DFT results

DFT-PBEsol run on Si2V (P6222), randomly distributed substitutional V on Si sites, 12.2 defects per 100 lattice sites, i.e. 18% of the Si sublattice finished: typical V–V NN distance = 2.53 angstrom, typical interatomic distance from vanadium to the closest silicon atom = 2.49 angstrom, typical Si–Si NN distance = 2.49 angstrom